| formula | space group | method | remark | average volume per atom [Å³/atom] |
|---|---|---|---|---|
| In2Cu3Ag3 | Pmm2 | PET-OMat-S (machine-learned potential) | doubtful: it relaxed to a cell whose proportions differ from the given one's by over 8% | 18.0 |
| WSeTe | P-3m1 | r2SCAN+D3(BJ) | - | 22.9 |
| Sc2YLaO6 | I-42m | MACE-MPA-0 (machine-learned potential) | - | 13.0 |
| ordered W0.5Mo0.5Sb | P-6m2 | DFT (PBE) | - | 20.0 |